Simulation summary

PBE+D3(BJ) gives BiSbTe3 (R3m) (-3% uniaxial strain along [11-20]) a strain energy of 5.105 meV/atom and an applied uniaxial stress (σ > 0 for tension) of -1.609 GPa.
PET-OMat-S+D3(BJ) (machine-learned potential) predicts that HfMoO₅ (Pm) (under biaxial strain of +1.5% in the (001) plane, other dimensions fixed) has a strain energy of 6.030 meV/atom and a half-trace of the in-plane stress tensor (compression negative) of 4.559 GPa.
PET-MAD-S 1.6 (machine-learned potential) predicts that KScO₂ (R3̄m) (-3% strain applied along the [11̄00] axis) has a strain energy of 7.907 meV/atom and an applied uniaxial stress (σ > 0 for tension) of -6.240 GPa.
PET-OMat-S (machine-learned potential) predicts that Ni4Al2BiSb (Pm) (+1% uniaxial strain along [001], other dimensions held) has a strain energy of 0.688 meV/atom and an applied uniaxial stress (σ > 0 for tension) of 1.431 GPa.
PBEsol gives TiRuIrAl (P4mm) (+2% strain applied along the [110] axis) a strain energy of 5.075 meV/atom and an applied uniaxial stress (σ > 0 for tension) of 6.297 GPa.
PBEsol predicts that Chevrel-phase Mo₆PbS₈ (-1.2% (0001) biaxial strain) has a strain energy of 2.472 meV/atom and a half-trace of the in-plane stress tensor (compression negative) of -1.780 GPa.
PBE gives GeSiN₂O (P2₁) (+2% strain along the [010] axis, no transverse cell relaxation) a strain energy of 3.965 meV/atom and an applied uniaxial stress (σ > 0 for tension) of 5.231 GPa.
PET-OMat-S (machine-learned potential) predicts that MgZnO₂ (Pmn2₁) (+3% strain along the [010] axis, no transverse cell relaxation) has a strain energy of 4.889 meV/atom and an applied uniaxial stress (σ > 0 for tension) of 4.077 GPa.
PET-OMat-S (machine-learned potential) predicts that Cd₄SeTe₃ (Cm) (-2.4% (100) biaxial strain) has a strain energy of 8.715 meV/atom and a half-trace of the in-plane stress tensor (compression negative) of -1.705 GPa.
PBE predicts that SnSi₄C₅ (I4̄m2) (-1.5% (001) biaxial strain) has a strain energy of 6.307 meV/atom and a half-trace of the in-plane stress tensor (compression negative) of -5.895 GPa.
MACE-MPA-0 (machine-learned potential) gives Na₄Br₃Cl (Pm3̄m) (under biaxial strain of +2% in the (001) plane, other dimensions fixed) a strain energy of 3.007 meV/atom and a half-trace of the in-plane stress tensor (compression negative) of 0.844 GPa.
PBEsol gives a two-dimensional crystal of In₂GaSe₂S (uniaxial strain of +1.5% parallel to the shortest primitive vector) a strain energy of 1.178 meV/atom and a σ2D (uniaxial, tensile positive) of 0.821 N/m.
PBE gives BaMg₂Bi₂ (P3̄m1) (-1.5% (0001) biaxial strain) a strain energy of 3.659 meV/atom and a half-trace of the in-plane stress tensor (compression negative) of -1.082 GPa.
PET-OMAD-S (machine-learned potential) gives CsTlBr₃ (Pm3̄m) (-1.5% strain applied along the [110] axis) a strain energy of 0.430 meV/atom and an applied uniaxial stress (σ > 0 for tension) of -0.258 GPa.
rigid-ion Morse (force field) predicts that MnZnTiO₄ (Imma) (+0.75% strain applied along the [001] axis) has a strain energy of 0.273 meV/atom and an applied uniaxial stress (σ > 0 for tension) of 1.041 GPa.
WC predicts that Cu2SnS3 (Cc) (-1.2% biaxial strain in the (001) plane) has a strain energy of 2.411 meV/atom and a half-trace of the in-plane stress tensor (compression negative) of -1.635 GPa.
MACE-MPA-0 (machine-learned potential) predicts that Mg3ZnO4 (R-3m) (-1% uniaxial strain along [11-20]) has a strain energy of 0.781 meV/atom and an applied uniaxial stress (σ > 0 for tension) of -2.582 GPa.
PET-OMat-S (machine-learned potential) predicts that Co₃Pd₄Ni₃ (Cm) (-1.6% strain applied along the [100] axis) has a strain energy of 1.079 meV/atom and an applied uniaxial stress (σ > 0 for tension) of -1.605 GPa.
SevenNet-l3i5 (machine-learned potential) gives tetragonal PbTiO₃ (P4mm) (+3.6% strain applied along the [001] axis) a strain energy of 1.904 meV/atom and an applied uniaxial stress (σ > 0 for tension) of 1.236 GPa.
MACE-MPA-0 (machine-learned potential) gives HfTi₄N₅ (Immm) (+3.6% shear deformation between [010] and [001]) a strain energy of 5.009 meV/atom and a shear stress τ of 4.446 GPa.
rigid-ion Morse (force field) gives Al2O3 (R-3) (+3% shear strain between [1-100] and [0001]) a strain energy of 2.317 meV/atom and a shear stress τ of 2.860 GPa.
LDA gives 4H-SiC (-1.5% (0001) biaxial strain) a strain energy of 10.02 meV/atom and a half-trace of the in-plane stress tensor (compression negative) of -9.895 GPa.
PBEsol+D3(BJ) predicts that trigonal Te (P3₁21) (+2% (0001) biaxial strain) has a strain energy of 4.442 meV/atom and a half-trace of the in-plane stress tensor (compression negative) of 1.069 GPa.
PET-OMat-S (machine-learned potential) gives a two-dimensional crystal of P (uniaxial strain of +1.6% parallel to the shortest primitive vector) a strain energy of 2.488 meV/atom and a σ2D (uniaxial, tensile positive) of 1.329 N/m.
rigid-ion Morse (force field) gives Ca₄Al₆O₁₃ (I4̄3m) (-3% (001) biaxial strain) a strain energy of 7.956 meV/atom and a half-trace of the in-plane stress tensor (compression negative) of -2.954 GPa.
PBEsol predicts that GeSi₂O₆ (C2) (-1% strain applied along the [001] axis) has a strain energy of 0.415 meV/atom and an applied uniaxial stress (σ > 0 for tension) of -0.954 GPa.
PET-MAD-S 1.6+D3(BJ) (machine-learned potential) gives Sb4S3Se3 (P21/m) (+0.5% biaxial strain in the (001) plane) a strain energy of 0.271 meV/atom and a half-trace of the in-plane stress tensor (compression negative) of 0.329 GPa.
SevenNet-0 (machine-learned potential) gives fcc Ca (Fm-3m) (-2% uniaxial strain along [001]) a strain energy of 0.633 meV/atom and an applied uniaxial stress (σ > 0 for tension) of -0.237 GPa.
PET-OMat-S (machine-learned potential) gives Sr₂H₃I (P3̄m1) (+2% strain along the [11̄00] axis, no transverse cell relaxation) a strain energy of 1.324 meV/atom and an applied uniaxial stress (σ > 0 for tension) of 1.245 GPa.
PET-OMat-S (machine-learned potential) gives Ni₂MnIn (Fm3̄m) (under biaxial strain of -2.4% in the (001) plane, other dimensions fixed) a strain energy of 14.17 meV/atom and a half-trace of the in-plane stress tensor (compression negative) of -7.265 GPa.
PET-OMat-S (machine-learned potential) gives In₃Ga₂P₅ (R3m) (+0.75% strain applied along the [112̄0] axis) a strain energy of 0.357 meV/atom and an applied uniaxial stress (σ > 0 for tension) of 0.655 GPa.
GFN1-xTB (tight binding) predicts that In₅PAs₄ (R3m) (+1.12% shear deformation between [112̄0] and [11̄00]) has a strain energy of 0.183 meV/atom and a shear stress τ of 0.190 GPa.